formula	space group	system	method	result
GaAl2N3	I4/mmm	+1% uniaxial strain along [100]	PET-OMat-S (machine-learned potential)	energy relative to the unstrained structure 1.119 meV per atom; uniaxial normal stress (compression negative) 4.106 GPa
AlBN2	P3m1	+2.4% (10-10) biaxial strain, out-of-plane dimension fixed	DFT (PBEsol)	energy relative to the unstrained structure 18.02 meV per atom; average in-plane normal stress (+ tensile, − compressive) 14.02 GPa
AlBNAs	R3m	-3% biaxial strain in the (0001) plane	revPBE	energy relative to the unstrained structure 28.81 meV per atom; average in-plane normal stress (+ tensile, − compressive) -12.53 GPa
SnSi3	Fmm2	+0.5% biaxial strain parallel to (001)	optB88-vdW	energy relative to the unstrained structure 0.465 meV per atom; average in-plane normal stress (+ tensile, − compressive) 0.600 GPa
HfSiC2	P-4m2	+0.75% biaxial strain in the (001) plane	vdW-DF-C09	energy relative to the unstrained structure 1.227 meV per atom; average in-plane normal stress (+ tensile, − compressive) 1.935 GPa
TiSiO4	I-4m2	-1.2% uniaxial strain along [110]	PET-OMat-S (machine-learned potential)	energy relative to the unstrained structure 1.059 meV per atom; uniaxial normal stress (compression negative) -2.700 GPa
hawleyite (CdS)	-	under uniaxial strain of +2.4% in the [111] direction	DFT (PBEsol)	energy relative to the unstrained structure 2.851 meV per atom; uniaxial normal stress (compression negative) 1.717 GPa
hexagonal diamond Si	P63/mmc	+0.75% shear strain between [1-100] and [11-20]	GFN1-xTB (tight binding)	energy relative to the unstrained structure 0.187 meV per atom; τ_shear 0.366 GPa